We ran r²SCAN on BaCu2GeS4 (space group P3121, No. 152) and found that its magnetic moment per atom is 0.00 μB per atom.
When ScCuGe (space group P63mc) is calculated with r²SCAN, the crystal density is 6.15 g cm⁻³, the E_compound − E_competing phases is -63 meV atom⁻¹, the cohesive energy (E_coh) is 4.64 eV/atom and the electronic density of states at the Fermi level N(EF) is 0.12 per eV per atom.
We ran DD-RSH-CAM with spin-orbit coupling on Zn2GeSe4 (space group I-42m, No. 121) and found that its calculated band gap is 2.89 eV.
When In3O4 (space group Fd-3m, No. 227) is calculated with HSE06, the crystal density is 6.86 g cm⁻³ and the E_compound − E_competing phases is 137 meV atom⁻¹.
We ran r²SCAN on Ti2Ta2C3(10-17) (space group R-3m, No. 166) and found that its workfunction is 4.37 eV.
We ran r²SCAN+rVV10 on K2ZnTe2 (space group Ibam, No. 72) and found that its elongation of the equilibrium crystal shape is 1.31, its flatness of the equilibrium crystal habit is 1.24, its surface area fraction of the dominant form on the equilibrium crystal shape is 30 %, its Wulff-averaged surface energy is 0.30 J/m^2, its E_form (5 nm NP) is -0.943 eV/atom and its sphericity of the Wulff shape is 0.904.
We ran r²SCAN0 on CrHf7O16 (space group P1, No. 1) (remark: the magnetic order is undecided) and found that its magnetic moment per atom is 0.08 μB per atom.
When Cu2NiMn3O8 (space group P4332, No. 212) is calculated with r²SCAN, the compression modulus is 180 GPa.
When Mn2Pd6Cu(201) (space group P42/mnm, No. 136) is calculated with r²SCAN, the workfunction is 4.62 eV.
When Hf3N (space group R-3c) is calculated with r²SCAN, the cell volume per atom is 17.3 Å³ per atom.
We ran r²SCAN+rVV10 on Hg4ZnSe5 (space group R3m) and found that its calculated band gap is 0.00 eV.
We ran r²SCAN on SrAg5(21-31) (space group P6/mmm, No. 191) and found that its surface energy per unit area is 0.86 J/m^2.